Calculations on S(O)-V(Zn) in zinc monoxide (ZnO) (charge +1, spin 1/2, about C1 symmetry, nucleus: Zn with 3 O at 1.95 to 1.96 Å and 1 S at 2.42 Å, 2.42 Å from the atom with the most spin) with DD-PBE0 on HSE06 geometries (remark: the isotropic part lacks core polarization) yield a ⁶⁷Zn isotropic hyperfine interaction A_iso of -8.40 MHz and a ⁶⁷Zn anisotropic hyperfine constant b (A∥ = a + 2b) of 0.86 MHz.